Computed values

When Cl6 Cr1 Mn1 Na1 (space group No. 163) is calculated with r2SCAN+U, the computed band-gap energy is 2.25 eV.
When KTl2BiBr6 (space group R3) is calculated with HSE06, the computed band-gap energy is 3.96 eV.
We ran r2SCAN on Co1 Ir1 Mn6 (space group No. 65) and found that its computed band-gap energy is 0.00 eV.
When Al1 Te1 (space group No. 12) is calculated with HSE06, the computed band-gap energy is 2.15 eV.